First-principles data

Task: estimate the PBEsol on HSE06 geometries result for La on Hf's site in HfSiO4 in I41/amd (charge +1, spin 1, about C1 symmetry, nucleus: Hf with 8 O at 2.04 to 2.29 Å, 2.08 Å from the atom with the most spin, mean of 2 alike) (remark: the defect's images may have set the spin's place).
Answer: net spin on the atom (in its Voronoi cell) -0.008 electrons

Task: estimate the r2SCAN meta-GGA result for cubic AlCo in Pm$\bar{3}$m, #221 (under a constant hydrostatic tension of 2 GPa, in tension along [111], other stresses relaxed, stress and strain counted from the hydrostatic state) (remark: run without spin, though a magnetic state lies lower at the highest stress).
Answer: distance between the Co-Al neighbours that the load stretches most (at 0% tensile strain) 2.450 Å, distance between the Co-Al neighbours that the load stretches most (at 1% tensile strain) 2.475 Å, distance between the Co-Al neighbours that the load stretches most (at 2.5% tensile strain) 2.512 Å, distance between the Co-Al neighbours that the load stretches most (at 5% tensile strain) 2.573 Å, distance between the Co-Al neighbours that the load stretches most (at 7.5% tensile strain) 2.634 Å and distance between the Co-Al neighbours that the load stretches most (at 10% tensile strain) 2.695 Å

Task: estimate the r2SCAN+rVV10 result for the band of the rock of CH3 bonded to C (mixed with the rock of CH2 bonded to C and O; the 3rd highest in wavenumber of 3 such; one mode per cell) at the reacting site after the step O-H* + SiMe3(OEt) → O-SiMe2(OEt)* + CH4 on low-cristobalite SiO$_{2}$(101) (single-silanol coverage: 4.9 nm⁻²) (1.6 nm² cell) (remark: not checked against measurements; the product may have lower forms).
Answer: infrared intensity (per cell, field normal to the surface) 0.7 km/mol

Task: estimate the B2GP-PLYP-D3(BJ)//ωB97X-D3(BJ) result for the gas-phase dissociative ionization e⁻ + Te(NMe2) → Te + NMe2⁺ (rearranged) + 2 e⁻ (remark: not checked against measurements).
Answer: thermochemical threshold energy at 0 K 7.64 eV

Q: What does PBEsol on HSE06 geometries give for substitutional tantalum on the silicon site in 4H-SiC (4H polytype, charge -1, spin 1, on the quasi-cubic site of Si, about C3v symmetry, nucleus: Si with 4 C at 1.83 to 1.90 Å, 3.14 Å from the atom with the most spin, mean of 6 alike) (remark: the isotropic part lacks core polarization)?
A: The isotropic ²⁹Si hyperfine coupling a is -28.1 MHz and the axial ²⁹Si hyperfine coupling b (A∥ = a + 2b) is -0.99 MHz.

Task: estimate the rev-vdW-DF2 result for MoI$_{4}$* on Si-terminated Mo$_{3}$Si(110) precovered with 17.7 Si*/nm² (1.35 nm² cell) (remark: this method missed its lab check on clean surfaces; the surface itself rearranges; it may split as it lands; the search may have missed a lower arrangement of the layer).
Answer: change in adsorption energy from the clean surface (positive if weaker) 0.66 eV

Task: estimate the ωB97M-V//r2SCAN+rVV10 result for the ligand transfer F* + AlH(CH3)2 → H* + AlF(CH3)2, which hands H to a top Zr atom (originally bonded to 5 F and 3 O) on fluorinated ($\bar{1}$11)-oriented slab of monoclinic ZrO$_{2}$ with 18.0 × 10¹⁴ fluorine atoms per cm² (1.33 nm² cell) (remark: r2SCAN+rVV10 missed its lab check on barriers; a higher saddle may lie on the way; a lower path may exist; the product has a lower form; the saddle may be that of another motion; the starting site has a lower form; the surface is metastable, as it has a lower form).
Answer: overall barrier (largest rise from any state to a later one, desorption included) 2.51 eV

Q: What does ωB97M-V/SMD//B3LYP-D4 give for Si cluster model Si(OH)$_{3}$-Si(SiH$_{3}$)$_{3}$ undergoing Si-Si oxidation by aqueous peroxyacetic acid (3 further explicit waters, etchant at 1 mol/L, multistep oxidation) (remark: this method missed its lab check)?
A: The electronic energy of the product complex relative to the separated reactants is -570.6 kJ/mol.

Task: estimate the LAK on r2SCAN geometries result for Si-doped GaSb (F-43m, 6.25% of Sb sites substituted, 1.1×10²¹ cm⁻³) (periodic array of neutral dopants, at the undoped r2SCAN+rVV10 lattice, no spin-orbit coupling) (remark: the same calculation in HSE06 missed its lab check).
Answer: rise of the absorption edge 0.696 eV, optical effective mass of the holes 0.359 m_e and unscreened plasma energy 2.05 eV

Q: What does harmonic transition-state theory on RPBE//rev-vdW-DF2 give for the cod* + O* → cyclo[CH$_{2}$CH$_{2}$CHCHCH$_{2}$CHCHCH]* + OH* step on a Rh(100) slab (cod: 1,5-cyclooctadiene) (remark: a lower path, on which other bonds change too, may exist)?
A: The log10 of the forward rate constant in s⁻¹ (200 °C, per site at unit coverages) is 1.3, the log10 of the forward rate constant in s⁻¹ (300 °C, per site at unit coverages) is 3.3, the log10 of the forward rate constant in s⁻¹ (400 °C, per site at unit coverages) is 4.8 and the log10 of the backward rate constant in s⁻¹ (300 °C, per site at unit coverages) is -1.2.

Task: estimate the harmonic transition-state theory on rev-vdW-DF2 result for the surface reaction Hf(NH)F$_{2}$(ads) + H(ads) → Hf(NH)F(ads) + HF(ads) on Hf/N-terminated HfN(100) (remark: this method missed its lab check on barriers; freeing the products takes more than this barrier; a lower minimum lies just before the saddle; a reactant or product has no intact minimum).
Answer: log10 of the forward rate constant in s⁻¹ (200 °C, per site at unit coverages) -16.1, log10 of the forward rate constant in s⁻¹ (300 °C, per site at unit coverages) -11.0 and log10 of the forward rate constant in s⁻¹ (400 °C, per site at unit coverages) -7.4

Q: What does HSE06 (relaxed in HSE06) give for H_i in a-In-Sn-Zn-O (In:Sn:Zn = 3:1:2) (145-atom sample no. 3) (remark: a learned potential made the glass; the activation energy is too high, to judge by measurements on In-Ga-Zn oxides)?
A: The long-range migration barrier from the deepest site (charge +1) is 1.16 eV.